Simulation summary

Within r²SCAN, the (11-20) SrPdSb surface [P-6m2] (t$_{film}$ = 9.1 Å) is found to have a surface energy per unit area of 0.93 J/m2.
Within AM05, Au$_{2}$Cu$_{2}$SnBi [I4mm] (remark: doubtful: it includes the strain energy of another functional's geometry) is found to have a ΔH$_{f}$ of 0.01 eV per atom.
A Zr-on-Ca substitution in CaAgZn$_{4}$ [F-43m] (1/4 substitution) was studied in WC, where its density of states N(E) averaged over approximately E$_{F}$ ± 0.4 eV equals 0.426 states/eV per atom.
Within r²SCAN, an Al-on-Si substitution (10-fold site) in Y$_{5}$Si$_{3}$ [Fmmm] (1/12 substitution) is found to have an a-axis lattice constant of 10.70 angstrom, a lattice parameter b of 10.70 angstrom, a lattice constant c of 13.76 angstrom and a relative change in volume per atom of 1.282 %.
Within PBEsol, LaCo$_{3}$Rh$_{2}$ [Cmmm] is found to have a volume of 15.2 Å³ per atom.
The (100) surface of InGa4As2Sb3 [I-4m2] (6.4 Å film) was studied in r²SCAN, where its electron affinity χ equals 4.62 eV.
ZrTiSn$_{2}$Se$_{8}$ [P2] was studied in r2SCAN+D3(BJ), where its ΔH$_{f}$ equals -0.88 eV per atom.
Within PET-MAD-S 1.6 (machine-learned potential), Cs$_{2}$PbF$_{2}$Cl$_{2}$ [I4/mmm] is found to have a ΔH$_{f}$ of -2.40 eV per atom.
the (101) CrIr surface [P4/mmm] (t$_{film}$ = 4.3 Å) was studied in HISS (remark: doubtful: it includes the strain energy of another functional's geometry), where its surface energy per unit area equals 2.83 J/m2.
Within HSE06, a Si-on-Ga substitution (next to 2 Ga, 3 Hf and 4 Zr) in HfZrGa$_{2}$ [Cc] (1/16 substitution) is found to have a density of states N(E) averaged over approximately E$_{F}$ ± 0.4 eV of 0.409 states/eV per atom.
Within r²SCAN, the (100) inverse trirutile WV$_{2}$O$_{6}$ surface (t$_{film}$ = 4.6 Å) is found to have a surface energy per unit area of 1.15 J/m2.
Within HSE12, the (110) Pd$_{2}$AgSn surface [Fm-3m] (t$_{film}$ = 4.5 Å) is found to have an electron work function of 4.47 eV.
Within r²SCAN, PtFeO$_{2}$ [R-3m] is found to have a density of states N(E) averaged over approximately E$_{F}$ ± 0.2 eV of 0.455 states/eV per atom, an average Fermi velocity of 3.262 10⁵ m/s, a spin polarization P close to the Fermi level of 2.75 % and a maximum local spin moment of 3.938 Bohr magnetons.
Cu substituting for Fe (next to 6 Fe, 5 Mn and 3 Ni) in Mn3Fe3Ni [R3m] (1 in 12) was studied in PBEsol (remark: doubtful), where its a-axis lattice constant equals 3.961 angstrom, its lattice constant c equals 16.92 angstrom, its ⟨d$_{NN}$⟩ (dopant site, 14-fold coordination) equals 2.599 angstrom and its relative change in volume per atom equals 0.440 %.
A neutral N vacancy (next to 3 Al and 1 Ga) in GaAl6BN8 [F-43m] (32-atom cell) was studied in HSE06 (remark: doubtful: the moment doesn't fit the electron count, so bands are partly filled on this k-mesh), where its theoretical widest DOS gap near the Fermi level E$_{F}$ equals 2.749 eV, its theoretical HOMO-LUMO gap equals 0.000 eV, its M$_{tot}$ per cell equals 0.500 Bohr magnetons and its maximum local spin moment equals 0.068 Bohr magnetons.
Within HSE06, Mg$_{6}$SnO$_{8}$ [Fm-3m] is found to have a ΔH$_{f}$ of -2.52 eV per atom.